Calculated properties

crystal & space group & theory & remark & magnetization M [Bohr magnetons per atom] \\
\hline
B4ON3F & Pnma & r²SCAN+rVV10 & - & 0.0 \\
Sr$_{7}$W$_{5}$O$_{22}$ & #2 & HSE & - & 0.0 \\
AcNiGe & #109 & r²SCAN & - & 0.0 \\
Nb5Bi4 & I4/m & r²SCAN & - & 0.0 \\
LaMg15Hf15VB64 & P6/mmm & r²SCAN & - & 0.0 \\
Sc31As10S30 & P1 & r²SCAN+rVV10 & - & 0.0 \\
PbCu$_{2}$O$_{2}$ & #15 & r²SCAN & - & 0.0 \\
Ti$_{47}$NiBeGe$_{47}$ & #6 & r²SCAN & - & 0.0 \\
Ru$_{15}$Zn$_{2}$Al & #12 & r²SCAN & - & 0.0 \\
MgBe$_{2}$Cl$_{6}$ & #43 & r²SCAN & - & 0.0 \\
Nd$_{2}$Rh$_{2}$Al & #71 & r²SCAN & 4f moments left out & 0.0 \\
CsCuThTe$_{3}$ & #63 & r²SCAN & - & 0.0 \\
Zr$_{7}$Ni$_{4}$As$_{8}$ & #6 & r²SCAN & - & 0.0 \\
FeCo$_{4}$Pt$_{4}$ & #12 & r²SCAN & - & 1.4 \\
HfNb$_{3}$C$_{3}$ & #214 & r²SCAN & - & 0.0 \\
nickel orthovanadate & #166 & HSE & - & 0.0 \\